First-principles data

| Formula | Symmetry | Case | Functional | Result |
|---|---|---|---|---|
| wurtzite-stannite Cu<sub>2</sub>HgS<sub>4</sub>Si | - | - | HSE06 with spin–orbit coupling | undoped Seebeck coefficient (900 K) -618 μV/K |
| SrAl<sub>2</sub>Si<sub>2</sub>O<sub>8</sub> (strontium aluminosilicate) | P-3c1 | temp. 300 K | r2SCAN | lattice thermal conductivity (a) 7.6 W/(m K); lattice thermal conductivity (b) 7.6 W/(m K); lattice thermal conductivity (c) 4.3 W/(m K) |